Within GGA-PBEsol, a neutral Fe vacancy defect (Vac_Fe) in C15 HfFe₂ (space group Fd-3m, cubic) (24-atom supercell) is found to have a density of states within about 0.4 eV of the Fermi level of 0.933 states/eV per atom, a spin polarisation near the Fermi level of -10.68 %, a net spin moment of the cell of 21.86 μB and a largest spin moment on one atom of 1.822 μB.